Computed values

HSE06 gives N migration by the interstitial mechanism in cubic BAs (F-43m) (path: the lowest for long-range travel, charge +1) (remark: not checked against measurements) a minimum eigenvalue of ΔP<sub>ij</sub> = P<sub>ij</sub>(saddle) − ⟨P<sub>ij</sub>(ground state)⟩, averaged over orientations, P being the elastic dipole tensor (positive for expansion) of -9.2 eV, a middle eigenvalue of ΔP = P<sub>saddle</sub> − ⟨P<sub>ground</sub> state⟩, with ⟨ ⟩ the average over orientations (positive for lattice expansion) of -3.7 eV and a max. principal value of the migration dipole tensor, transition state minus orientational average of the ground state (> 0 for expansion) of 8.6 eV.

PBEsol predicts that migration of the Cl<sub>O</sub>–V<sub>O</sub> pair in cubic Y<sub>2</sub>O<sub>3</sub> (Ia-3, cubic) (path: the lowest for long-range travel, charge +1) (remark: a change of spin could lower the barrier; a rival form or path lies close; not checked against measurements) has a minimum eigenvalue of ΔP<sub>ij</sub> = P<sub>ij</sub>(saddle) − ⟨P<sub>ij</sub>(ground state)⟩, averaged over orientations, P being the elastic dipole tensor (positive for expansion) of -6.9 eV, a middle eigenvalue of ΔP = P<sub>saddle</sub> − ⟨P<sub>ground</sub> state⟩, with ⟨ ⟩ the average over orientations (positive for lattice expansion) of 0.4 eV and a max. principal value of the migration dipole tensor, transition state minus orientational average of the ground state (> 0 for expansion) of 11.4 eV.